Simulation summary

Ru2PAs (space group Pmn21), (010) surface, 16.9 Å film by PBEsol -> surface formation energy 2.12 J m⁻²
CoCu2 (100) (space group C2/m, #12), 18.4-Å-thick slab by MACE-MPA-0 (machine-learned potential) -> surface formation energy 1.77 J m⁻²